Simulation summary

formula & symmetry & method & result \\
\hline
elpasolite Cs$_{2}$NaYBr$_{6}$ & Fm$\bar{3}$m & HSE06 & calculated band gap 5.5 eV \\
Pr$_{3}$Au$_{3}$Bi$_{4}$ & I$\bar{4}$3d & PBE & ρ 11.00 g cm⁻³ \\
cesium platinide (Cs$_{2}$Pt) & Pnma & r2SCAN+rVV10 & magnetic moment 0.0 μB per atom \\
Sm$_{2}$CoCrO$_{6}$ & P2$_{1}$/c & r2SCAN & formation energy from the elements -2.9 eV per atom \\